At the r2SCAN+D3(BJ) level, BaSb2B2O7 in R32 shows a conduction-band effective mass of 0.65 m_0.
At the DFT (PBEsol) level, Na2AgAsS4 in I-4 shows a conduction-band effective mass of 0.33 m_0.
According to rev-vdW-DF2, CrGaSe3 in Cmc21 has a conduction-band effective mass of 0.73 m_0.
At the DFT (PBEsol) level, Mg2Pb3S3Se2 in R3m shows a conduction-band effective mass of 0.27 m_0.
At the DFT (PBEsol) level, CsC2N5 in C2/c (remark: doubtful) shows a conduction-band effective mass of 5.05 m_0.
According to r2SCAN meta-GGA, Zr3Pd2Pt2As4 in Fmm2 has a conduction-band effective mass of 0.40 m_0.
According to r2SCAN meta-GGA, ordered SrCaSi0.25Ge0.75 in I4mm has a conduction-band effective mass of 0.38 m_0.
At the HSE06+D3(BJ) level, a two-dimensional crystal of HfTiSnS6 in R3 (1-layer) shows a conduction-band effective mass of 0.51 m_0.
According to DFT (PBEsol), LuScC3N6 in R3 (remark: doubtful) has a conduction-band effective mass of 1.68 m_0.
According to HISS, Li2PtO3 in C2/m has a conduction-band effective mass of 1.30 m_0.
According to HSE06 hybrid DFT, Li3Nb2VCo3Al3 in Cc has a conduction-band effective mass of 1.75 m_0.
According to r2SCAN+D4, AgC4N3 in Ima2 (remark: doubtful) has a conduction-band effective mass of 3.53 m_0.
At the BEEF-vdW level, Sr6Te3S2Se in C2 (remark: doubtful) shows a conduction-band effective mass of 0.40 m_0.
When SnS (Pnma) is measured, the electron mass is 0.45 m_e (density-of-states, approximate). At the rev-vdW-DF2 level, α-SnS (remark: doubtful) shows a conduction-band effective mass of 0.18 m_0.
According to DFT (PBEsol), Na2InGaSe4 in I-4 has a conduction-band effective mass of 0.20 m_0.
At the DFT (PBEsol) level, ordered Li2Ta0.5Nb0.5VS4 in Imm2 (remark: doubtful: it relaxed to a cell whose proportions differ from the given one's by over 8%) shows a conduction-band effective mass of 0.87 m_0.
According to vdW-DF3-opt1, VSe2H in R3m has a conduction-band effective mass of 0.80 m_0.
According to HSE06 hybrid DFT, MgGePAs in I212121 (remark: doubtful) has a conduction-band effective mass of 0.27 m_0.
At the PBEsol+D3(BJ) level, B8P6SbAs in Amm2 shows a conduction-band effective mass of 0.30 m_0.
At the r2SCAN+rVV10 level, Rb2MgCl2Br2 in I4/mmm shows a conduction-band effective mass of 0.37 m_0.
At the DFT-LDA level, a two-dimensional crystal of TiCl2 in R3m (1-layer) (remark: doubtful) shows a conduction-band effective mass of 1.96 m_0.
At the r2SCAN meta-GGA level, Li3VS3Se in R3m shows a conduction-band effective mass of 2.22 m_0.
According to DFT (PBEsol), CdZnTe2 in Cm has a conduction-band effective mass of 0.07 m_0.
According to r2SCAN+D3(BJ), a two-dimensional crystal of ordered GaTe0.5S0.5 in P-3m1 (thickness of 4 layers) has a conduction-band effective mass of 0.19 m_0.
At the DFT (PBEsol) level, AgZnPSO3 in P1 shows a conduction-band effective mass of 0.34 m_0.
According to DFT (PBEsol), Al5NP3As in Imm2 has a conduction-band effective mass of 0.27 m_0.
At the MGGAC level, ordered In0.2Ga0.8Sb in Imm2 (remark: doubtful) shows a conduction-band effective mass of 0.17 m_0.
According to HSE06 hybrid DFT, SrSiV2O8 in P-3 (remark: doubtful) has a conduction-band effective mass of 3.35 m_0.
At the r2SCAN meta-GGA level, BaInTaO5 in C2/c shows a conduction-band effective mass of 0.46 m_0.
At the SOGGA11 level, Ga2ScIn3N6 in P1 shows a conduction-band effective mass of 0.16 m_0.
According to r2SCAN+rVV10, ordered Cs0.25K0.25Rb0.5CaAs in I4mm has a conduction-band effective mass of 0.26 m_0.
According to r2SCAN meta-GGA, Ca3Y3P3TeS2 in Cm (remark: doubtful) has a conduction-band effective mass of 0.33 m_0.